Relaxed structures from a DFT study of the aqueous cleavage of the Si-O bond of Si(OSiH3)(CH3)2-OSiH3 (a cluster model of a low-k organosilicate) by H2PO4⁻; 3 further explicit waters

They can include metastable forms and fragments. Learned potentials proposed many of the starting structures.

The reactants' complex (2 C, 20 H, 9 O, 1 P and 3 Si atoms, charge -1, singlet), relaxed in B3LYP-D4 in a continuum of water:
35
pbc="F F F"
C 0.81 0.768 -2.632
Si 1.031 1.347 -0.893
C 2.448 2.508 -0.646
O 1.229 0.028 0.109
Si 2.158 -1.347 0.166
O -0.38 2.045 -0.375
Si -0.91 3.165 0.726
O -1.108 -2.192 1.143
P -1.633 -1.146 2.104
O -0.523 0.015 2.227
O -2 -1.572 3.487
O -2.913 -0.429 1.47
O -1.444 -2.109 -1.51
O -2.59 0.323 -1.049
O 0.317 -4.368 1.88
H -0.052 0.088 -2.715
H 1.71 0.229 -2.971
H 0.648 1.623 -3.308
H 2.535 2.811 0.41
H 2.322 3.414 -1.26
H 3.393 2.022 -0.941
H 1.602 -2.374 -0.744
H 2.163 -1.83 1.561
H 3.538 -1.012 -0.262
H 0.005 3.212 1.89
H -0.951 4.498 0.079
H -2.27 2.774 1.152
H 0.082 0.057 1.449
H -2.806 -0.133 0.514
H -1.267 -2.17 -0.532
H -0.57 -2.084 -1.926
H -2.157 -0.508 -1.37
H -1.859 0.964 -0.954
H -0.216 -3.568 1.637
H -0.342 -5.048 2.082

The products' complex (2 C, 20 H, 9 O, 1 P and 3 Si atoms, charge -1, singlet), relaxed in B3LYP-D4 in a continuum of water:
35
pbc="F F F"
C -0.102 -1.081 -2.583
Si 0.809 0.289 -1.746
C 2.318 0.853 -2.655
O -0.209 1.56 -1.5
Si -0.326 3.176 -1.233
O -1.886 -0.431 0.809
Si -3.036 0.44 0.01
O 1.256 -0.278 -0.241
P 1.562 0.424 1.164
O 0.225 0.658 1.848
O 2.374 -0.703 1.939
O 2.443 1.614 0.979
O -0.882 -2.953 0.507
O 0.833 -2.705 2.664
O -0.502 -0.714 4.076
H -0.414 -0.775 -3.594
H -0.999 -1.366 -2.013
H 0.546 -1.968 -2.677
H 2.048 1.234 -3.654
H 2.836 1.655 -2.106
H 3.023 0.015 -2.787
H 0.862 3.873 -1.789
H -1.548 3.674 -1.906
H -0.417 3.451 0.219
H -2.834 1.894 0.224
H -4.366 0.051 0.543
H -3.017 0.147 -1.443
H -1.069 0.027 1.186
H 1.816 -1.508 2.195
H -1.294 -2.055 0.546
H -0.376 -2.953 -0.32
H 0.236 -2.857 1.89
H 0.299 -2.15 3.279
H -0.213 -0.135 3.325
H 0.004 -0.405 4.842

An intermediate (2 C, 20 H, 9 O, 1 P and 3 Si atoms, charge -1, singlet), relaxed in B3LYP-D4 in a continuum of water:
35
pbc="F F F"
C 1.776 0.334 -0.638
Si 0.038 0.925 -0.274
C -0.496 2.678 -0.655
O -1.078 -0.041 0.616
Si -2.581 -0.518 0.075
O -0.663 0.199 -1.78
Si -1.061 0.699 -3.28
O -0.568 0.227 3.196
P 0.669 1.221 2.975
O 1.957 0.394 3.399
O 0.577 2.396 3.886
O 0.712 1.519 1.483
O 0.286 -2.636 0.945
O 2.555 -1.867 2.206
O 0.247 -2.438 -1.823
H 2.522 1.042 -0.25
H 1.953 -0.632 -0.141
H 1.937 0.192 -1.717
H -0.149 2.975 -1.66
H -0.117 3.412 0.067
H -1.597 2.739 -0.666
H -3.289 0.577 -0.622
H -3.33 -0.856 1.312
H -2.528 -1.727 -0.775
H -2.245 1.599 -3.272
H 0.06 1.427 -3.937
H -1.388 -0.494 -4.103
H 2.146 -0.458 2.89
H -0.937 0.002 2.3
H -0.187 -1.795 1.076
H 0.346 -2.695 -0.038
H 3.24 -1.702 1.541
H 1.769 -2.195 1.692
H -0.465 -2.987 -2.185
H -0.11 -1.518 -1.844
